{"compound": "2H-cesium nickel fluoride", "experiment": "refractive index 1.4784 (at 589 nm, middle principal value)", "method": "r²SCAN+U and HSE06", "electronic permittivity": 2.25, "ionic permittivity": 6.06, "refractive index": 1.50, "birefringence": 0.036, "reflectance below the gap": 0.040, "electronic polarisability [Å³ per formula unit]": 6.19}
{"compound": "SnGeTe2", "space_group": "R3m", "method": "r²SCAN and r²SCAN+rVV10", "electronic permittivity": 19.2, "ionic permittivity": 8.23, "refractive index": 4.39, "birefringence": 0.140, "reflectance below the gap": 0.395, "electronic polarisability [Å³ per formula unit]": 25.6}
{"compound": "CdAg4Si2S7", "space_group": "Cc", "method": "r2SCAN", "electronic permittivity": 5.95, "ionic permittivity": 3.52, "refractive index": 2.44, "birefringence": 0.086, "reflectance below the gap": 0.175, "electronic polarisability [Å³ per formula unit]": 45.3}
{"compound": "ferroelectric sodium nitrite", "experiment": "refractive index 1.65 (β, at 589 nm, greatest principal value)", "method": "HSE06", "electronic permittivity": 2.13, "refractive index": 1.46, "birefringence": 0.278, "reflectance below the gap": 0.035, "electronic polarisability [Å³ per formula unit]": 3.38}